{"compound": "tetragonal Ga4AlSb5", "space_group": "I-4, tetragonal", "method": "r2SCAN+D3(BJ)", "CBM effective mass [m₀]": 0.04}
{"compound": "tetragonal PZT 50/50", "space_group": "P4/mmm, tetragonal", "method": "DFT-PBEsol", "remark": "doubtful: the differences between the cells may be largely numerical noise or rounding", "CBM effective mass [m₀]": 0.74}
{"compound": "orthorhombic BST50", "space_group": "Amm2, orthorhombic", "method": "mBJ", "CBM effective mass [m₀]": 0.90}
{"compound": "tetragonal Li8O3S", "space_group": "P-42m, tetragonal", "method": "DFT-PBEsol", "CBM effective mass [m₀]": 0.46}
{"compound": "trigonal InAl2Sb3", "space_group": "P3m1, trigonal", "method": "DFT-PBEsol", "CBM effective mass [m₀]": 0.05}
{"compound": "jadeite (NaAlSi2O6)", "space_group": "C2/c", "method": "DFT (r2SCAN)", "CBM effective mass [m₀]": 0.44}
{"compound": "nitratine (NaNO3)", "space_group": "R-3c", "method": "DFT (LDA)", "CBM effective mass [m₀]": 2.40}
{"compound": "hexagonal Ba3SrNb2O9", "space_group": "P63/mmc, hexagonal", "system": "at 2 GPa", "method": "WC", "CBM effective mass [m₀]": 1.48}
{"compound": "tetragonal La2ScAlO6", "space_group": "I4/m, tetragonal", "system": "+1% biaxial strain in the (100) plane", "method": "DFT-PBEsol", "CBM effective mass [m₀]": 0.68}
{"compound": "cubic SnSiO4", "space_group": "F-43m, cubic", "method": "SCAN", "CBM effective mass [m₀]": 0.49}
{"compound": "rutile SnO2", "space_group": "P42/mnm", "method": "DFT-PBEsol", "CBM effective mass [m₀]": 0.18, "experiment": "electron mass = 0.3 m_e (density-of-states)"}
{"compound": "rhombohedral InScZnO4", "space_group": "R3m, rhombohedral", "system": "-1% uniaxial strain along [11-20]", "method": "DFT-PBEsol", "CBM effective mass [m₀]": 0.26}
{"compound": "tetragonal Al3As2Sb", "space_group": "I-4m2, tetragonal", "method": "DFT-PBE", "CBM effective mass [m₀]": 0.11}
{"compound": "rhombohedral Cd2SnGeO6", "space_group": "R3, rhombohedral", "method": "DFT (LDA)", "CBM effective mass [m₀]": 0.19}
{"compound": "trigonal CaMg2Sb2", "space_group": "P-3m1, trigonal", "method": "PBE+D3", "CBM effective mass [m₀]": 0.27}
{"compound": "rhombohedral Pb2SnHfO6", "space_group": "R3m, rhombohedral", "system": "-1.5% uniaxial strain along [11-20]", "method": "DFT-PBE", "CBM effective mass [m₀]": 0.36}
{"compound": "hexagonal Al2BN3", "space_group": "P63mc, hexagonal", "method": "DFT-PBEsol", "CBM effective mass [m₀]": 0.50}
{"compound": "rhombohedral CdZnGe2O6", "space_group": "R3, rhombohedral", "method": "DFT-PBEsol", "CBM effective mass [m₀]": 0.21}
{"compound": "antifluorite sodium selenide", "space_group": "Fm-3m, cubic", "system": "+2% biaxial strain in the (110) plane, other dimensions held", "method": "DFT-PBEsol", "CBM effective mass [m₀]": 0.23}
{"compound": "cotunnite (lead(II) chloride)", "space_group": "Pnma, orthorhombic", "method": "WC", "remark": "doubtful: the k-points may have missed a band edge, or a crossing of bands", "CBM effective mass [m₀]": 0.74}
{"compound": "trigonal In2Ga2Se3Te", "space_group": "P3m1, trigonal", "method": "PBE+D3(BJ)", "remark": "doubtful: the gap is so narrow that the bands may be inverted", "CBM effective mass [m₀]": 0.06}
{"compound": "trigonal TiSnS3Se", "space_group": "P3m1, trigonal", "method": "MS2", "remark": "doubtful: the gap is so narrow that the bands may be inverted", "CBM effective mass [m₀]": 0.70}
{"compound": "trigonal MgCdZn2O4", "space_group": "P3m1, trigonal", "method": "DFT-PBEsol", "CBM effective mass [m₀]": 0.14}
{"compound": "triclinic Cd3Br4Cl2", "space_group": "P-1, triclinic", "system": "-3.6% biaxial strain in the (100) plane, other dimensions held", "method": "DFT (LDA)", "CBM effective mass [m₀]": 0.24}